Co (cobalt) [P6$_3$/mmc, hexagonal], (20-21) surface, unreconstructed stepped surface, (10-11) terraces with closely spaced top two planes, PBEsol minimum-energy edge termination with 8-fold coordinated Co as its least coordinated atom
functional: LDA on rescaled PBEsol geometries
remark: not checked against measurements
WF: 5.18 eV
observed: Co (phase not stated): work function = 5 eV (typical literature value)